Formula & Case & Method & Shortest Mn–Mo interatomic distance [Å] & Closest Mn-Mn approach [Å] & Bader charge of the Mn solute [e] & GB expansion along the plane normal, referenced to the clean GB [Å] \\
\hline
manganese at the symmetric [$\bar{1}$11] tilt boundary Σ13 (431) of bcc molybdenum & sitting substitutionally on Mo positions, solute excess counted as 3.95 solute atoms per nm² & r2SCAN & 2.36 & 2.73 & -0.15 & -0.18 \\